According to DFT (r2SCAN), tetragonal Hf2Nb3H (hafnium niobium hydride) in No. 119 has a formation energy per atom of -0.1 eV per atom.
At the DFT (r2SCAN) level, orthorhombic cesium dihydrogen arsenate shows a density ρ of 3.55 g/cc, an energy above the lowest-energy combination of other phases of -15 meV per atom and a cohesive energy of the solid of 3.92 eV per atom. As measured, CsH2AsO4 (I-42d) has a density of 3.53 g/cm³ (single crystal).
According to DFT (r2SCAN), orthorhombic Ba5Cu42P10 (barium copper phosphide) in No. 25 has a spectral bandwidth of optical hyperbolicity of 0.00 eV, a CIELAB chroma of 5, a CIELAB L* of 73, an a* (CIE 1976 L*a*b*) of 3, a b* component in CIE L*a*b* color space of 4 and a lowest plasma energy E_p over electric-field directions of 1.81 eV.
According to DFT (r2SCAN), orthorhombic Na2TiN2 (sodium titanium nitride) in No. 72 has a volume per atom of 15 Å3/atom.
According to r²SCAN, from the Fermi surface, orthorhombic Sr-Cu compound SrCu in No. 63 has an average plasma frequency of 4.31 eV.
According to r²SCAN+rVV10, rhombohedral MgBeN (magnesium beryllium nitride) in No. 166 has a density ρ of 2.71 g/cc, an energy above the lowest-energy combination of other phases of 122 meV per atom, a cohesive energy of the solid of 4.43 eV per atom and a density of states at the Fermi level of 0.05 per eV per atom.
According to DFT (r2SCAN), hexagonal YAl3C3 (yttrium aluminum carbide) in No. 194 has an ε_∞ (r2SCAN) of 10.14.
According to r²SCAN, of the electrons alone, at long wavelengths, triclinic Ca7 Mg5 O24 Te4 in No. 1 has an optical index n of 1.854 and a birefringence of 0.011.
According to r²SCAN, of the electrons alone, at long wavelengths, hexagonal SrThN2 (strontium thorium nitride) in No. 194 has a birefringence of 0.152 and an optical index n of 2.623.
At the r²SCAN+rVV10 level, tetragonal Rb3NbTe4 (rubidium niobium telluride) in No. 114 shows a density ρ of 4.24 g/cc, an energy above the lowest-energy combination of other phases of 32 meV per atom and a cohesive energy of the solid of 3.37 eV per atom.
According to hybrid DFT (HSE06), monoclinic iron arsenic sulfide in No. 14 has a theoretical E_g of 1.3 eV. Experimentally, it has a band gap of 0.78 eV.
At the r²SCAN+rVV10 level, TlBr2F in C2/m shows a formation energy per atom of -1.0 eV per atom.
According to r²SCAN+rVV10, monoclinic RbS3 (rubidium sulfide) in No. 5 has a magnetization M of 0.0 Bohr magnetons per atom.
According to Slack's formula on r²SCAN's elastic constants, orthorhombic BaGa2Te4 (barium gallium telluride) in No. 66 has a κ_lat at 300 K from Slack's equation of 1.3 W/(m·K).
At the r²SCAN+rVV10 level, orthorhombic Bi2 Cl1 Cs1 F6 in No. 44 shows a formation energy per atom of -2.6 eV per atom.
At the r²SCAN+rVV10 level, Rb4Pt2In in R-3m shows a volume per atom of 40 Å3/atom.